Simulation summary

chlorinated monoclinic HfO2(-111) slab with a terminal Cl density of 2.3 nm⁻² and a bridging Cl density of 6.9 nm⁻², reaction Mo(CO)6 → Mo(CO)5* + CO, A = 1.31 nm², P = 10 Pa | transition-state theory on r2SCAN+rVV10 (remark: this method missed its lab check on sticking probabilities; includes the strain of a crowded layer) | Arrhenius activation energy at 250 °C, relative to the adsorbed state: 1.47 eV | log10 of the forward prefactor in s⁻¹ at 250 °C, with the adsorbed state as the initial state: 14.0 | common logarithm of the forward reaction rate coefficient (per second, from the adsorbed state) at 250 °C: -0.2 | log10 of the backward rate constant (s⁻¹) at 250 °C: 7.7 | lg of the reactive collision probability at the surface at 250 °C: -13.3
bare TiN(100), reaction RuCpEt(CO)2 → Ru(C5H5)Et(CO)* + CO* (RuCpEt(CO)2 = dicarbonyl(cyclopentadienyl)(ethyl)ruthenium) at a full inhibitor layer of acetylacetone (enol) (bound by Hacac → C5H7O2* + ½ H2; 3.4 per nm²), 1.78 nm² cell, gas at 10 Pa | transition-state theory on optB88-vdW//r2SCAN+rVV10 (remark: not checked against measurements; from a constrained structure, not a true saddle; its electronic state is in doubt; the final products' energy is unknown; with estimated vibrations) | log10 of the site-normalised net rate (s⁻¹) at 150 °C, parallel reactions not considered: -44.0 | log10 of the site-normalised net rate (s⁻¹) at 250 °C, parallel reactions not considered: -36.0 | log10 of the site-normalised net rate (s⁻¹) at 350 °C, parallel reactions not considered: -30.5
α-cristobalite SiO2(101) surface with a single-silanol density of 4.9 nm⁻², reaction O-H* + Hf(NEtMe)4 → O-Hf(NEtMe)3* + HNEtMe (Hf(NEtMe)4 = tetrakis(ethylmethylamido)hafnium), A = 1.63 nm², P = 10 Pa | transition-state theory on rev-vdW-DF2//r2SCAN+rVV10 (remark: this method missed its lab check on sticking probabilities; an upper limit; no saddle was found) | log10 of the site-normalised net rate (s⁻¹) at 150 °C, parallel reactions not considered: 4.1 | log10 of the site-normalised net rate (s⁻¹) at 250 °C, parallel reactions not considered: 4.1 | log10 of the site-normalised net rate (s⁻¹) at 350 °C, parallel reactions not considered: 4.0 | log10 of the site-normalised net rate (s⁻¹) at 450 °C, parallel reactions not considered: 4.0
Ru(0001), with a quarter layer of O in hcp hollows (2×2), reaction Ru(EtCp)2 → C14H17Ru* + H* (by C-H scission, on the surface's metal atoms; Ru(EtCp)2 = bis(ethylcyclopentadienyl)ruthenium) at a full inhibitor layer of aniline (bound by aniline → C6H6N* + ½ H2; 4.0 per nm²), 1.76 nm² cell, gas at 10 Pa | transition-state theory on optB88-vdW//r2SCAN+rVV10 (remark: not checked against measurements; with estimated vibrations) | Arrhenius activation energy at 250 °C, relative to the adsorbed state: 1.94 eV | common logarithm of the forward reaction rate coefficient (per second, from the adsorbed state) at 250 °C: -4.7 | log10 of the backward rate constant (s⁻¹) at 250 °C: 8.0 | lg of the reactive collision probability at the surface at 250 °C: -15.8